DFT (PBEsol) run on (110)-oriented CrNi5 surface (space group P4/mmm), slab thickness = 6.9 Å (remark: doubtful) finished: work function = 4.9 eV
r2SCAN+rVV10 run on (110)-oriented Cu3NiPt2 surface (space group C2/m), slab thickness = 10.1 Å finished: work function = 4.8 eV
HISS run on Pd5Pt4Zn4, (110) film, ~14 Å thick, indexed on the ordered crystal's axes finished: work function = 5.0 eV
r2SCAN meta-GGA run on Fe2Co3Ni2 (space group R3m), (11-20) surface, 4.9 Å film finished: work function = 4.3 eV
DFT (PBEsol) run on (11-20)-oriented Co2NiRu3 surface (space group P3m1), slab thickness = 3.9 Å finished: work function = 4.6 eV
DFT (PBEsol) run on CuFeSb, (11-20) film, around 8 angstroms thick, outermost copper swapped out for gold finished: work function = 4.7 eV
r2SCAN+rVV10 run on (110)-oriented Ag2AlY surface (space group Fm-3m), slab thickness = 4.8 Å finished: work function = 3.5 eV
DFT (PBEsol) run on (100)-oriented CGe9 surface (space group Imm2), slab thickness = 7.7 Å finished: work function = 4.5 eV